| Crystal | Space group | System | Theory | Result |
|---|---|---|---|---|
| CrZrHfN3 | P3m1, trigonal | +1.5% uniaxial strain along [1-100] | PET-OMat-S (machine-learned potential) | strain-induced change in total energy 2.623 meV/atom; applied uniaxial stress (σ > 0 for tension) 5.121 GPa |
| ZnSc2GeO6 | P-6m2 | - | DFT (r2SCAN) | calculated direct gap E_g,dir 0.542 eV |
| FeTaO2S2 | P2/m | on the lattice of FeTaO2Se2 | DFT (PBEsol) | magnetic moment per atom 0.03 μ_B/atom |
| AlOs2Ta | Fm-3m, cubic | - | DFT (PBEsol) | calculated density 16.65 g/cc; ⟨d_NN⟩ 2.671 angstrom; cell length a 6.169 angstrom; ⟨d_NN⟩ (Ta site, 8-fold coordination) 2.671 angstrom |